Crystal; System; Functional; Distance between the outermost atomic planes [Å]; Mean outward relaxation of the nearest neighbours around the defect [Å]; Maximum displacement of a host atom from its unrelaxed position [Å]
GeAsSe; neutral Ge-on-As antisite in a sheet, 24-atom cell; PBE; 3.616; 0.087; 0.274
GaS; neutral Ga on the S site (Ga_S) in a sheet, 36-atom supercell; PBE; 4.773; 0.209; 0.241